First-principles data

r2SCAN+rVV10 predicts that a freestanding Hf0.5Zr0.5O2 membrane with (111) faces and 8 cation layers, derived from the polar oIII polymorph (Pca2_1) (polar axis [001], Hf planes alternating with Zr planes, O → 2 F substitution at a coverage of 4 per 45 Å² on each surface) (remark: not checked against measurements) has a change from the bulk in the spacing between cation layers 1 and 2 (counted from the polarization's positive face) of 8.3 %, a change from the bulk in the spacing between cation layers 2 and 3 (counted from the polarization's positive face) of 0.0 %, a change from the bulk in the spacing between cation layers 5 and 6 (counted from the polarization's positive face) of 0.3 % and a change from the bulk in the spacing between cation layers 6 and 7 (counted from the polarization's positive face) of -0.3 %.